[WC] Sb2SrZn2 (space group P-3m1), V_Sr (q = 0), 30-atom cell, from the pure elements (remark: doubtful: it includes the strain energy of another functional's geometry): energy of formation = 3.52 eV
[DFT (PBEsol)] Zn6STe5 (space group P-4m2): theoretical largest energy gap near the Fermi level = 1.108 eV, theoretical highest occupied to lowest unoccupied eigenvalue gap = 1.108 eV
[DFT-LDA] Al5Mo (space group P6322), Pb_Al (site 1 of 3), 1 in 30: DOS within ~0.4 eV of E_F = 0.209 states/eV per atom
[DFT (PBEsol)] InN6Sc5 (space group P-3m1), C_N (site 3 of 3), 1 in 18 (remark: doubtful): total spin magnetic moment of the cell = 0.116 μB, largest local magnetic moment (spin contribution) = 0.021 μB
[SevenNet-0 (machine-learned potential)] Au3CoCu2In6 (space group P2/m): G_H = 14.63 GPa, polycrystalline Young's modulus (Hill) = 41.33 GPa, largest normal-mode wavenumber at the simulation cell's Brillouin-zone center = 199.2 cm-1, mixing enthalpy with respect to Cmmm CoAuIn2 and Cmmm CuAuIn2 = -10.99 meV/atom, ν (Hill average) = 0.413, longitudinal sound velocity v_l (polycrystalline) = 3.200 km/s
[r2SCAN meta-GGA] Au2O3 (space group Fdd2), H_i (q = 0), 30-atom cell: maximum host-atom displacement = 0.122 Å
[GFN1-xTB (tight binding)] CGe3Si4 (space group Amm2): DOS within ~0.4 eV of E_F = 0.209 states/eV per atom
[r²SCAN+D3(BJ)] Mo4S3Se4Te (space group Pm): theoretical largest energy gap near the Fermi level = 0.771 eV, theoretical highest occupied to lowest unoccupied eigenvalue gap = 0.771 eV